Calculated properties

## beta-tin nitride (P6₃/m, hexagonal), (0001) surface plane, d_slab = 3.4 Å
BLYP results
electron affinity χ: 4.67 eV